When Ti2RhPtCuAgAl2 [I-4] is calculated with r²SCAN+SOC, the density of states within about 0.4 eV of the Fermi level is 0.534 states/eV per atom and the energy of mixing from Ti2RhPtCu2Al2 and Ti2RhPtAg2Al2 in the P-4m2 structure is 3.050 meV/atom.